Computed values

[optB88-vdW//rev-vdW-DF2] OH adlayer on Al-terminated D0₂₃ ZrAl3(110), 1.47 nm² surface supercell (remark: not checked against measurements; the surface itself rearranges; lies above a mixture of thinner and denser layers in rev-vdW-DF2): ΔEf per adsorbate at 8.2 nm^-2 vs. H2O(g) and H2(g), mean = -1.58 eV
[rev-vdW-DF2] adsorbed layer of NH on Al-terminated Ni2Al3(10-11), 1.21 nm² surface supercell (remark: not checked against measurements; the surface itself rearranges; lies above a mixture of thinner and denser layers in rev-vdW-DF2): ΔEf per adsorbate at 11.6 nm^-2 vs. NH3(g) and H2(g), mean = -0.89 eV
[optB88-vdW//rev-vdW-DF2] adsorbed layer of N(CH3)2 on Al-terminated NiAl(100), 1.0 nm² surface supercell (remark: not checked against measurements; a forced packing, past saturation): E_f/adsorbate (mean) at 7.0 per nm², gas references CH4, NH3 and H2 = 1.68 eV
[r2SCAN+rVV10//rev-vdW-DF2] adlayer of iPr-amd on Al/Cu-terminated θ-CuAl2(101), 1.88 nm² cell, iPr-amd: N,N'-diisopropylacetamidinate (remark: not checked against measurements; the surface itself rearranges): E_f/adsorbate (mean) at 2.1 per nm², gas references CH4, NH3 and H2 = 6.45 eV